HSE06 hybrid DFT gives La2TeSeO6F2 in P1 (remark: doubtful: it includes the strain energy of another functional's geometry) an excess enthalpy over a mechanical mixture of P-1 LaSeO3F and P-1 LaTeO3F of 2.431 meV atom⁻¹.